DFT results

2H-aluminium nitride, Sb atom occupying a N lattice site, charge +1, spin 1/2, about C3v symmetry, nucleus: Al with 4 N at 1.88 to 1.89 Å, 4.56 Å from the atom with the most spin, mean of 6 alike; PBEsol on HSE06 geometries (remark: the isotropic part lacks core polarization); isotropic component of the aluminum-27 hyperfine interaction: 0.92 MHz; ²⁷Al dipolar hyperfine coupling b (A∥ = a_iso + 2b): 0.40 MHz